First-principles data

rSCAN run on monoclinic ordered AgGaTe0.5Se1.5 (C2) finished: computed band gap = 0.75 eV
revM06 run on MgTiN2 (R-3m), +2% biaxial strain in the (0001) plane finished: computed band gap = 3.17 eV
BLYP run on monoclinic Pd2AgAu (P2/m) finished: computed band gap = 0.00 eV
DFT (PBEsol) run on tetragonal LuCoIrGe2 (I-4m2), -0.75% biaxial strain parallel to (001) finished: computed band gap = 0.00 eV
r2SCAN meta-GGA run on B3 BeS, +2% biaxial strain parallel to (110) finished: computed band gap = 3.49 eV; vs experimental value: unstrained BeS (F-43m): band gap = 5.5 eV
HSE06 hybrid DFT run on monoclinic Nb6C2ON3 (Cm), -1.2% biaxial strain parallel to (001) finished: computed band gap = 0.00 eV
HSE06 hybrid DFT run on monoclinic CuAgPb2N2O2 (Pm) (remark: doubtful: it relaxed to a cell whose proportions differ from the given one's by over 8%) finished: computed band gap = 0.00 eV
optB88-vdW run on trigonal ordered PbS0.8Te0.2 (P3m1) finished: computed band gap = 0.85 eV